First-principles data

Within r2SCAN, T′-La2PdO4 (I4/mmm) is found to have a shear modulus G of 59 GPa and a Young's modulus of 155 GPa.
Ti2O3 (Pbcn) was studied in r2SCAN, where its shear modulus G equals 78 GPa and its Young's modulus equals 209 GPa. Experimentally, Ti2O3 (R-3c) has a shear modulus of 94.5 GPa.